Calculated properties

BEEF-vdW, on RPBE's structures gives the (001) Sc<sub>2</sub>AsP surface (P4/nmm) (slab: large) an adsorption energy ΔE_O calculated with the BEEF-vdW functional of 0.32 eV.